Relaxed structures from a DFT study of interstitial H in amorphous In-Ga oxide (In:Ga = 1:1)

They can include metastable forms and reference structures, such as a clean host or a free molecule. Learned potentials proposed many of the starting structures, and made any amorphous part.

A periodic cell (Ga36HIn36O108, charge -1), relaxed in r2SCAN:
181
Lattice="13.1988 0 0 0 13.1988 0 0 0 13.1988" pbc="T T T"
O 6.337 3.529 0.1
Ga 7.465 12.28 0.089
In 7.028 7.554 0.247
In 12.348 9.681 0.178
In 4.86 10.063 0.224
Ga 10.522 13.015 0.343
Ga 6.061 1.685 0.496
Ga 5.047 4.772 0.536
O 0.646 3.908 0.621
O 2.466 6.194 0.636
O 9.042 6.937 0.592
O 2.957 9.159 0.587
O 11.809 11.77 0.81
O 1.574 12.013 1.023
O 12.866 1.185 1.32
In 8.92 3.05 1.272
O 6.554 9.25 1.351
O 5.851 6.139 1.526
O 9.926 1.081 1.584
O 10.934 3.689 1.557
O 4.839 0.967 1.724
O 12.107 6.968 1.748
O 4.058 11.204 1.688
Ga 13.179 12.589 1.715
O 3.881 4.038 1.839
Ga 10.293 7.475 1.833
O 10.659 9.28 1.772
O 0.447 9.663 1.825
In 12.623 4.977 1.949
Ga 2.291 10.381 1.865
O 7.158 12.258 1.898
O 7.293 1.992 2.117
Ga 11.628 2.15 2.328
Ga 4.026 2.335 2.606
H 1.889 7.883 2.565
In 2.742 5.961 2.695
Ga 0.232 7.984 2.807
O 8.23 4.314 2.883
In 5.286 12.282 2.893
Ga 6.95 9.296 3.103
In 8.415 0.343 3.163
O 12.901 3.385 3.31
O 2.457 1.694 3.356
Ga 5.873 6.285 3.393
O 0.674 6.136 3.518
O 9.871 6.867 3.533
O 12.99 12.355 3.506
In 10.669 10.263 3.56
O 9.995 12.238 3.632
Ga 6.925 3.124 3.67
O 4.222 7.084 3.653
O 2.465 10.231 3.735
O 7.07 7.593 3.814
O 11.137 1.546 3.948
Ga 1.36 3.059 3.919
Ga 9.339 5.176 4.022
O 5.17 2.513 4.061
O 8.579 9.739 4.094
O 5.687 10.204 4.069
O 2.572 4.422 4.225
O 12.623 8.926 4.23
Ga 11.479 12.981 4.486
O 8.057 1.957 4.626
O 6.116 4.837 4.569
In 0.661 10.77 4.65
O 7.073 12.555 4.626
O 4.313 12.883 4.642
In 3.967 8.978 4.69
O 10.557 4.294 5.04
In 8.756 7.825 5.163
In 2.578 0.691 5.274
O 11.607 10.982 5.398
O 0.874 2.216 5.54
In 11.977 2.696 5.507
In 4.27 3.766 5.498
In 1.302 6.109 5.565
O 8.485 5.82 5.682
O 2.437 7.948 5.706
In 7.57 10.787 5.694
Ga 5.7 13.04 5.796
O 1.384 12.384 5.879
O 11.64 0.45 6.174
Ga 7.766 1.899 6.433
O 13.173 4.584 6.393
In 12.16 8.993 6.404
Ga 6.866 5.236 6.502
O 10.261 8.294 6.5
O 3.287 2.163 6.636
O 5.466 6.736 6.633
O 4.904 9.514 6.633
O 6.015 1.364 6.729
Ga 9.745 4.363 6.715
O 2.865 5.025 6.699
O 0.79 10.052 6.712
O 7.643 8.874 6.801
O 8.072 3.627 6.887
O 0.184 7.338 7.046
O 5.46 4.185 7.158
O 9.092 11.302 7.176
O 6.309 11.782 7.156
O 10.965 3.02 7.324
In 1.566 3.329 7.324
In 11.103 12.062 7.315
Ga 1.887 8.654 7.38
O 3.716 12.581 7.404
Ga 6.004 8.273 7.466
Ga 1.834 11.65 7.491
O 8.756 0.898 7.607
Ga 4.038 6.068 7.667
Ga 4.657 10.97 7.81
In 12.355 5.738 8.027
O 10.271 5.499 8.082
O 2.907 10.222 8.123
In 9.398 9.34 8.161
O 11.501 10.168 8.244
In 4.514 1.199 8.265
Ga 10.22 1.774 8.396
O 7.229 5.609 8.402
O 2.913 7.394 8.351
In 7.846 12.416 8.656
O 11.303 0.358 8.897
O 1.018 4.817 8.863
Ga 5.835 4.227 9.012
O 0.926 12.123 9.048
O 1.065 2.156 9.062
Ga 8.813 6.124 9.086
O 4.406 2.984 9.261
O 5.905 8.197 9.302
O 4.556 5.562 9.395
O 1.096 9.013 9.428
O 6.26 0.384 9.616
O 9.361 7.8 9.558
O 8.262 10.516 9.676
O 4.962 10.82 9.701
In 1.506 6.86 9.777
Ga 1.468 0.529 9.855
O 9.582 2.565 9.934
O 12.562 6.793 9.862
In 12.803 10.418 9.938
O 3.319 0.596 10
Ga 0.776 3.665 10.278
In 2.901 9.834 10.252
O 6.767 3.443 10.44
O 8.9 13.085 10.398
Ga 10.743 0.02 10.611
In 6.601 9.66 10.643
In 7.785 1.608 10.782
O 8.858 5.467 10.84
In 4.934 6.955 10.817
O 11.187 11.448 10.778
In 4.847 12.646 11.022
O 12.377 3.22 11.084
In 3.896 2.64 11.199
O 2.937 7.806 11.187
In 10.447 3.969 11.251
O 1.104 5.467 11.42
In 9.539 10.398 11.49
O 0.928 0.304 11.641
O 1.852 2.941 11.662
Ga 12.716 6.496 11.705
In 9.702 7.294 11.736
O 3.232 11.312 11.738
Ga 7.403 4.481 11.836
O 0.519 10.519 11.849
O 8.135 8.828 11.938
O 11.016 8.944 11.93
O 6.373 6.002 12.09
O 5.429 8.568 12.088
O 11.182 0.892 12.169
O 4.886 1.205 12.23
O 11.17 5.749 12.208
O 6.197 11.374 12.24
O 3.885 4.537 12.268
Ga 1.572 11.917 12.373
O 8.836 3.425 12.471
In 13.194 2.013 12.626
O 0.32 7.857 12.636
O 7.468 0.862 12.766
Ga 2.057 4.614 12.825
Ga 2.124 7.793 12.949
O 9.205 11.782 13.032

A periodic cell (Ga36HIn36O108, charge -1), relaxed in HSE06:
181
Lattice="13.1988 0 0 0 13.1988 0 0 0 13.1988" pbc="T T T"
O 6.312 3.526 0.093
Ga 7.44 12.289 0.08
In 12.348 9.686 0.172
In 4.886 10.033 0.247
In 7.035 7.54 0.252
Ga 10.502 13.015 0.348
Ga 6.044 1.69 0.491
O 0.638 3.91 0.605
Ga 5.035 4.767 0.55
O 2.471 6.191 0.636
O 9.045 6.95 0.602
O 2.968 9.156 0.568
O 11.775 11.762 0.82
O 1.541 12.003 0.992
O 12.859 1.176 1.298
In 8.943 3.039 1.304
O 6.563 9.225 1.36
O 5.865 6.127 1.535
O 9.915 1.071 1.596
O 10.951 3.679 1.573
O 4.029 11.235 1.615
O 4.828 0.996 1.73
Ga 13.158 12.578 1.7
O 12.102 6.944 1.776
O 10.661 9.269 1.815
O 0.444 9.65 1.797
Ga 2.279 10.379 1.829
O 3.876 4.054 1.863
In 12.639 4.968 1.947
Ga 10.293 7.469 1.852
O 7.114 12.276 1.889
O 7.296 1.999 2.115
Ga 11.665 2.156 2.337
H 1.89 7.884 2.541
Ga 4.024 2.352 2.628
In 2.744 5.952 2.695
Ga 0.235 7.982 2.801
O 8.26 4.288 2.919
In 5.235 12.265 2.867
Ga 6.916 9.302 3.126
In 8.378 0.327 3.157
O 12.931 3.387 3.297
O 2.465 1.712 3.395
Ga 5.869 6.29 3.404
O 0.701 6.134 3.521
O 9.847 6.866 3.545
O 12.966 12.326 3.487
O 4.213 7.081 3.642
In 10.643 10.283 3.559
O 9.969 12.248 3.647
Ga 6.933 3.118 3.677
O 2.454 10.232 3.698
O 7.046 7.61 3.848
O 11.187 1.54 3.95
Ga 1.367 3.073 3.96
O 5.588 10.208 3.976
O 5.172 2.55 4.069
Ga 9.346 5.175 4.056
O 8.553 9.746 4.11
O 2.584 4.429 4.249
O 12.659 8.933 4.23
Ga 11.474 12.969 4.48
O 8.033 1.919 4.627
O 6.129 4.851 4.58
In 0.67 10.771 4.627
O 4.339 12.909 4.624
In 3.945 8.981 4.662
O 7.095 12.509 4.651
O 10.569 4.286 5.061
In 8.747 7.829 5.172
In 2.61 0.701 5.286
O 11.587 10.974 5.378
In 11.972 2.671 5.531
In 4.278 3.78 5.515
O 0.863 2.235 5.57
In 1.313 6.118 5.567
O 8.498 5.832 5.701
O 2.447 7.95 5.705
In 7.671 10.818 5.74
O 1.425 12.38 5.844
Ga 5.713 13.003 5.799
O 11.647 0.425 6.168
Ga 7.757 1.889 6.436
O 13.186 4.614 6.407
In 12.164 9.003 6.376
Ga 6.878 5.231 6.509
O 10.26 8.332 6.486
O 3.283 2.176 6.643
O 4.913 9.517 6.61
O 6.016 1.332 6.73
Ga 9.761 4.35 6.732
O 2.873 5.033 6.715
O 5.484 6.732 6.665
O 0.795 10.063 6.688
O 7.66 8.894 6.812
O 8.084 3.62 6.852
O 0.185 7.361 7.032
O 5.475 4.176 7.165
O 9.126 11.31 7.225
O 6.338 11.761 7.167
O 10.95 2.986 7.329
In 1.563 3.352 7.33
In 11.125 12.061 7.325
Ga 1.883 8.659 7.369
O 3.75 12.582 7.379
Ga 6.013 8.291 7.454
Ga 1.838 11.646 7.464
O 8.732 0.903 7.631
Ga 4.045 6.078 7.68
Ga 4.668 10.965 7.795
In 12.375 5.769 8.027
O 10.3 5.488 8.09
O 2.911 10.229 8.096
In 9.423 9.337 8.179
O 11.528 10.171 8.224
In 4.523 1.204 8.26
O 2.903 7.397 8.348
Ga 10.196 1.767 8.426
O 7.258 5.582 8.407
In 7.842 12.411 8.678
O 11.282 0.349 8.903
O 1.008 4.823 8.873
Ga 5.849 4.229 9.02
O 0.92 12.144 9.005
O 1.058 2.17 9.052
Ga 8.835 6.113 9.094
O 4.445 2.969 9.286
O 5.911 8.209 9.294
O 4.575 5.569 9.401
O 1.117 9.038 9.43
O 6.251 0.366 9.627
O 9.384 7.791 9.553
O 8.263 10.51 9.692
O 4.957 10.808 9.692
Ga 1.468 0.539 9.83
In 1.52 6.872 9.783
O 12.594 6.82 9.851
In 12.821 10.441 9.912
O 3.316 0.598 9.97
O 9.572 2.567 9.961
In 2.932 9.825 10.219
Ga 0.758 3.665 10.276
O 6.793 3.446 10.446
O 8.888 13.099 10.393
In 6.601 9.662 10.642
Ga 10.727 13.184 10.613
O 11.149 11.407 10.73
In 7.76 1.599 10.772
O 8.861 5.47 10.849
In 4.96 6.968 10.807
In 4.82 12.64 11.017
O 12.365 3.225 11.101
In 3.88 2.632 11.203
O 2.956 7.807 11.176
In 10.434 3.967 11.274
O 1.106 5.478 11.416
In 9.53 10.377 11.514
O 0.923 0.313 11.612
O 1.84 2.942 11.646
Ga 12.723 6.51 11.692
In 9.696 7.285 11.749
O 3.184 11.322 11.672
O 0.455 10.552 11.841
Ga 7.399 4.476 11.856
O 8.127 8.811 11.929
O 10.983 8.933 11.989
O 6.371 6.004 12.093
O 5.439 8.571 12.082
O 11.182 0.853 12.163
O 4.86 1.192 12.224
O 11.176 5.761 12.171
O 6.172 11.371 12.242
O 3.871 4.503 12.292
Ga 1.549 11.919 12.342
O 8.845 3.472 12.524
In 13.194 2.004 12.611
O 0.331 7.86 12.628
O 7.44 0.867 12.752
Ga 2.047 4.617 12.818
Ga 2.133 7.785 12.943
O 9.178 11.789 13.019

A periodic cell (Ga36HIn36O108, charge -1), relaxed in r2SCAN:
181
Lattice="13.1988 0 0 0 13.1988 0 0 0 13.1988" pbc="T T T"
Ga 7.392 12.262 0.099
In 12.301 9.68 0.185
In 4.815 9.972 0.249
O 0.6 3.65 0.331
In 7.053 7.519 0.35
Ga 10.445 12.964 0.395
Ga 5.964 1.701 0.477
Ga 5.002 4.988 0.598
O 9.082 6.922 0.641
O 1.679 6.077 0.724
O 2.939 8.939 0.722
O 11.752 11.727 0.859
H 4.091 6.432 0.969
O 1.491 11.878 1.025
O 11.046 3.512 1.231
In 12.569 5.057 1.187
O 12.936 1.141 1.274
In 9.019 2.902 1.349
O 6.522 9.205 1.423
O 9.716 0.905 1.631
O 3.965 11.158 1.634
O 4.761 0.942 1.694
O 3.766 3.991 1.701
O 6.309 5.918 1.69
Ga 13.145 12.572 1.707
O 0.484 9.42 1.785
O 12.015 6.889 1.89
Ga 10.238 7.502 1.923
O 10.685 9.285 1.864
Ga 2.264 10.279 1.874
O 7.064 12.219 1.912
O 7.184 2.085 2.051
Ga 12.042 2.389 2.3
In 2.893 5.952 2.505
Ga 3.985 2.343 2.555
Ga 13.18 8.008 2.879
In 5.173 12.256 2.857
O 13.074 3.809 2.997
O 8.436 4.195 2.958
In 8.276 0.28 3.176
Ga 6.913 9.359 3.181
O 2.386 1.822 3.324
Ga 5.96 6.322 3.461
O 1.192 6.807 3.507
O 12.936 12.316 3.493
Ga 6.94 3.158 3.643
O 9.809 6.911 3.612
O 4.283 7.098 3.623
In 10.656 10.33 3.644
O 2.379 10.129 3.738
O 11.443 1.676 3.829
O 9.95 12.295 3.775
Ga 1.356 3.259 3.867
O 5.132 2.639 3.983
O 7.021 7.703 3.999
O 5.55 10.259 3.994
Ga 9.405 5.185 4.103
O 2.578 4.595 4.215
O 8.571 9.796 4.154
O 12.465 9.02 4.263
Ga 11.477 13.103 4.441
O 4.258 13.012 4.525
O 8.024 1.907 4.583
O 6.22 4.852 4.608
In 4.012 8.971 4.704
In 0.648 10.82 4.677
O 6.987 12.515 4.697
O 10.627 4.301 5.124
In 2.545 0.79 5.209
In 8.746 7.856 5.257
O 0.859 2.335 5.446
In 4.301 3.821 5.492
In 1.468 6.221 5.516
O 11.661 11.059 5.498
In 11.979 2.702 5.61
O 8.545 5.826 5.746
O 2.601 7.995 5.845
In 7.706 10.876 5.795
O 1.401 12.455 5.89
Ga 5.537 12.956 5.863
O 11.573 0.56 6.14
O 0.059 4.693 6.294
Ga 7.752 1.844 6.403
Ga 6.92 5.208 6.522
In 12.165 9.037 6.47
O 3.279 2.213 6.604
O 10.286 8.299 6.568
O 6.014 1.333 6.693
O 2.945 5.086 6.721
O 5.546 6.73 6.691
O 4.954 9.509 6.673
O 0.821 10.07 6.698
O 8.113 3.575 6.844
Ga 9.759 4.364 6.775
O 7.694 8.911 6.89
O 0.258 7.403 7.033
O 5.52 4.14 7.152
O 4.015 12.607 7.158
In 1.603 3.401 7.277
O 9.185 11.323 7.269
O 6.425 11.727 7.253
In 11.156 12.127 7.333
O 11.011 3.06 7.438
Ga 1.935 8.702 7.44
Ga 6.052 8.286 7.529
Ga 1.719 11.624 7.476
O 8.757 0.91 7.637
Ga 4.09 6.136 7.715
Ga 4.718 10.972 7.825
In 12.381 5.773 7.929
O 10.305 5.534 8.095
O 2.918 10.35 8.122
In 9.438 9.342 8.243
In 4.554 1.205 8.257
O 11.539 10.184 8.28
O 7.308 5.532 8.436
O 2.979 7.456 8.445
Ga 10.192 1.801 8.456
In 7.862 12.408 8.711
O 0.993 4.831 8.811
O 11.284 0.373 8.931
O 1.078 2.142 8.968
Ga 5.877 4.215 8.989
O 0.783 12.161 8.974
Ga 8.865 6.094 9.15
O 4.45 2.955 9.291
O 4.597 5.537 9.407
O 5.869 8.123 9.357
O 1.145 9.047 9.414
O 9.349 7.786 9.633
O 3.314 0.292 9.742
O 6.265 0.378 9.655
O 8.243 10.479 9.73
O 4.962 10.766 9.723
Ga 1.503 0.527 9.777
In 1.488 6.862 9.752
O 12.511 6.861 9.768
O 9.546 2.549 10.011
In 12.819 10.441 9.953
Ga 0.793 3.625 10.202
In 2.996 9.767 10.242
O 6.759 3.456 10.47
O 8.885 13.064 10.453
Ga 10.72 13.174 10.635
In 6.577 9.579 10.678
In 7.743 1.586 10.803
O 11.153 11.406 10.806
O 8.962 5.432 10.915
O 12.367 3.131 10.965
In 4.828 6.836 10.96
In 4.804 12.635 11.023
In 4.157 2.933 11.307
O 1.002 5.468 11.332
O 2.853 7.762 11.259
In 10.454 3.875 11.389
O 2.025 2.997 11.475
In 9.487 10.373 11.523
O 0.995 0.275 11.581
Ga 12.648 6.554 11.572
In 9.659 7.272 11.804
O 3.223 11.224 11.775
Ga 7.364 4.45 11.915
O 0.45 10.541 11.878
O 8.094 8.791 12.012
O 10.945 8.91 11.981
O 5.384 8.512 12.118
O 11.155 0.832 12.213
O 4.758 1.2 12.189
O 3.821 4.888 12.198
O 6.422 6.013 12.159
O 6.138 11.333 12.264
O 11.317 5.647 12.403
Ga 1.583 11.881 12.368
In 13.154 1.887 12.505
O 0.2 7.917 12.528
O 8.76 3.404 12.568
Ga 1.991 4.58 12.694
O 7.356 0.839 12.762
Ga 1.963 7.721 12.988
O 5.998 3.523 13.104
O 9.132 11.739 13.06

A periodic cell (Ga36HIn36O108, charge -1), relaxed in HSE06:
181
Lattice="13.1988 0 0 0 13.1988 0 0 0 13.1988" pbc="T T T"
Ga 7.378 12.284 0.09
In 12.318 9.671 0.178
O 0.563 3.66 0.319
In 4.855 9.954 0.283
In 7.061 7.5 0.355
Ga 10.433 12.951 0.393
Ga 5.959 1.72 0.485
Ga 4.986 4.98 0.599
O 9.086 6.937 0.643
O 1.715 6.076 0.723
O 2.959 8.948 0.702
H 4.098 6.431 0.887
O 11.739 11.714 0.855
O 1.469 11.865 0.995
In 12.527 5.037 1.193
O 12.935 1.133 1.253
O 11.035 3.5 1.282
In 9.014 2.89 1.366
O 6.546 9.189 1.426
O 9.69 0.887 1.62
O 3.955 11.183 1.588
O 4.748 0.983 1.704
O 6.301 5.944 1.693
Ga 13.132 12.563 1.689
O 3.797 4.027 1.782
O 0.492 9.397 1.763
Ga 2.262 10.28 1.843
O 12.017 6.868 1.907
Ga 10.242 7.493 1.934
O 10.698 9.269 1.894
O 7.029 12.241 1.9
O 7.193 2.065 2.076
Ga 12.071 2.379 2.305
In 2.891 5.943 2.516
Ga 3.994 2.368 2.603
In 5.138 12.265 2.834
Ga 13.185 8.003 2.876
O 13.1 3.795 2.987
O 8.44 4.173 2.986
In 8.264 0.264 3.174
Ga 6.899 9.355 3.194
O 2.398 1.845 3.377
Ga 5.962 6.321 3.465
O 1.204 6.815 3.514
O 12.934 12.295 3.474
O 9.794 6.893 3.614
O 4.28 7.099 3.599
In 10.642 10.322 3.647
Ga 6.95 3.141 3.663
O 2.375 10.132 3.706
O 11.474 1.644 3.822
O 9.946 12.283 3.753
Ga 1.351 3.274 3.914
O 5.497 10.248 3.932
O 5.144 2.65 4.024
O 7.007 7.709 4.022
Ga 9.41 5.17 4.121
O 2.575 4.604 4.249
O 8.557 9.792 4.165
O 12.486 9.034 4.255
Ga 11.476 13.069 4.427
O 4.28 13.019 4.526
O 8.019 1.875 4.596
O 6.222 4.862 4.623
In 3.994 8.97 4.681
In 0.66 10.821 4.655
O 7.002 12.479 4.709
O 10.634 4.275 5.131
In 2.574 0.796 5.228
In 8.743 7.849 5.257
O 0.831 2.354 5.481
In 4.313 3.835 5.521
In 1.484 6.232 5.52
O 11.646 11.063 5.478
In 11.948 2.646 5.617
O 8.559 5.827 5.756
O 2.607 8.003 5.841
In 7.737 10.876 5.817
O 1.434 12.451 5.864
Ga 5.56 12.947 5.862
O 11.558 0.53 6.125
O 0.086 4.751 6.301
Ga 7.756 1.843 6.413
In 12.165 9.055 6.446
Ga 6.934 5.206 6.536
O 10.283 8.342 6.543
O 3.27 2.229 6.609
O 6.023 1.32 6.699
O 2.96 5.087 6.739
O 5.556 6.728 6.723
O 4.965 9.52 6.652
O 0.823 10.08 6.673
O 8.129 3.575 6.83
Ga 9.778 4.355 6.784
O 7.704 8.915 6.891
O 0.259 7.444 7.03
O 5.538 4.143 7.175
O 4.032 12.618 7.164
In 1.588 3.425 7.271
O 9.188 11.323 7.29
O 6.436 11.719 7.258
In 11.144 12.121 7.327
O 10.997 3.026 7.436
Ga 1.924 8.701 7.434
Ga 6.056 8.302 7.515
Ga 1.718 11.616 7.454
O 8.743 0.908 7.654
Ga 4.1 6.133 7.733
Ga 4.72 10.973 7.814
In 12.406 5.815 7.927
O 10.341 5.532 8.087
O 2.919 10.349 8.1
In 4.567 1.215 8.249
In 9.448 9.347 8.242
O 11.556 10.195 8.255
O 7.34 5.528 8.442
O 2.964 7.445 8.438
Ga 10.177 1.789 8.48
In 7.854 12.404 8.72
O 0.979 4.834 8.817
O 11.264 0.353 8.931
O 1.051 2.15 8.943
Ga 5.899 4.227 9.018
O 0.807 12.17 8.956
Ga 8.899 6.103 9.144
O 4.488 2.953 9.298
O 5.881 8.159 9.349
O 4.62 5.551 9.427
O 1.159 9.065 9.415
O 9.384 7.796 9.616
O 6.253 0.367 9.66
O 8.247 10.481 9.74
O 4.951 10.772 9.715
O 3.315 0.378 9.764
Ga 1.494 0.545 9.761
In 1.503 6.871 9.769
O 12.545 6.871 9.777
In 12.824 10.457 9.928
O 9.536 2.542 10.028
Ga 0.737 3.62 10.182
In 2.999 9.778 10.224
O 8.87 13.076 10.441
O 6.798 3.462 10.482
Ga 10.701 13.142 10.633
In 6.58 9.61 10.68
In 7.723 1.58 10.788
O 11.12 11.369 10.763
O 8.994 5.456 10.906
In 4.888 6.892 10.92
O 12.327 3.141 10.973
In 4.784 12.639 11.021
O 2.89 7.76 11.245
In 4.025 2.841 11.263
O 1.014 5.473 11.33
In 10.428 3.896 11.381
O 1.928 2.952 11.46
In 9.486 10.346 11.54
O 0.968 0.277 11.555
Ga 12.665 6.556 11.582
O 3.178 11.256 11.71
In 9.661 7.268 11.812
O 0.404 10.562 11.859
Ga 7.333 4.426 11.964
O 8.092 8.774 11.995
O 10.932 8.896 12.029
O 6.411 6.016 12.149
O 5.399 8.541 12.107
O 11.159 0.79 12.203
O 4.755 1.204 12.194
O 3.788 4.73 12.232
O 6.118 11.346 12.267
Ga 1.553 11.886 12.339
O 11.335 5.652 12.407
In 13.137 1.886 12.486
O 0.238 7.92 12.516
O 8.784 3.464 12.61
Ga 1.964 4.568 12.694
O 7.339 0.858 12.752
Ga 1.999 7.707 12.981
O 9.111 11.743 13.037
O 6.055 3.545 13.181
